| Crystal | Space group | System | Method | DOS near E_F (about ±0.2 eV) [states/eV per atom] |
|---|---|---|---|---|
| W3Re | Immm | (010) surface, 4.4 Å film | DFT-LDA | 0.866 |